Computed values

BaZn2Si (barium zinc silicide) (P63/mmc, hexagonal) by r²SCAN => B_0 48 GPa